formula; symmetry; method; result
YCu3Al2O6; C2/m; r²SCAN; "volumetric mass density 5.17 g/cm3; decomposition energy (negative if stable) 111 meV atom⁻¹; cohesive energy Ec 5.64 eV atom⁻¹"
Cs2Cu3Se4; Ibam; r²SCAN; "volumetric mass density 5.33 g/cm3; cohesive energy Ec 3.20 eV atom⁻¹; DOS at EF 0.908 per eV per atom"
Ba2Bi12Te21; R-3; r²SCAN+rVV10; "volumetric mass density 7.18 g/cm3; decomposition energy (negative if stable) 72 meV atom⁻¹; cohesive energy Ec 2.91 eV atom⁻¹; DOS at EF 0.46 per eV per atom"
La2IrI2; R-3m; r²SCAN; "volumetric mass density 6.68 g/cm3; decomposition energy (negative if stable) 59 meV atom⁻¹; cohesive energy Ec 4.85 eV atom⁻¹; DOS at EF 0.64 per eV per atom"